Calculated properties

PBEsol run on Si: silicon with 2 B, 1 F and 1 H added, and 1 Si removed, in charge state −1, structure 9a4e2a finished: energy from the start = -0.15 eV